Computed values

1. Ba₃SrMg₂P₃Cl₃ (#8): SevenNet-0 (machine-learned potential) highest zone-centre vibration of the computed cell 426.4 cm⁻¹
2. Na3BiSe4 (I-43m), neutral Se-on-Bi antisite, 32-atom cell: LDA theoretical widest gap near the Fermi level 0.733 eV, theoretical gap between filled and empty levels 0.000 eV
3. VWN₂ (#44), (100) face, 5.6 Å slab: PBEsol density of states within about 0.2 eV of the Fermi level 0.698 states/eV per atom
4. In2Si2O7 (C2/m), N substituting for O (site 2 of 3), 14.3% N: PBEsol net spin moment of the cell 1 μB, largest spin moment on one atom 0.496 μB
5. IrPd₂NiGe₂ (#129), (100) face, 5.6 Å slab: PBEsol surface energy 1.65 J/m²
6. TaW₃S₈ (#25), W-site Bi (site 3 of 3), 1 of 6 replaced: r2SCAN+D3(BJ) density of states within about 0.4 eV of the Fermi level 0.341 states/eV per atom
7. HfMoN₂ (#187), (112̄0) face, 7.2 Å slab: PBEsol mean distance to the nearest neighbour 2.037 Å, distance between the film's outermost nuclei 6.118 Å, shortest distance between two atoms 2.001 Å
8. Sc₂Ge₂S₅, sheet: PBEsol theoretical widest gap near the Fermi level 0.847 eV, theoretical gap between filled and empty levels 0.847 eV
9. η-AuSn₄ (#68), (110) face, 8.5 Å slab: PBEsol surface energy 0.52 J/m²
10. PdCd₃ (#221), Pd-site Pt, 1 of 8 replaced: PBEsol lattice constant a 4.169 Å, mean distance from the doped site to its 12 nearest neighbours 2.947 Å, change in volume per atom 0.078 %
11. α-LiBO₂, (010) face, 10.9 Å slab: PBEsol ionization potential 6.44 eV
12. Ga₅AlP₄As₂ (#156): PBEsol bulk modulus 80 GPa